{"compound": "La2TaNbO8", "space_group": "P2", "system": "at the lattice parameters of Lu2TaNbO8", "method": "DFT-PBEsol", "theoretical band gap Eg [eV]": 3.63}
{"compound": "Ca4PSbO", "space_group": "I4mm", "system": "+1.6% (001) biaxial strain", "method": "PBE+D3(BJ)", "theoretical band gap Eg [eV]": 1.17}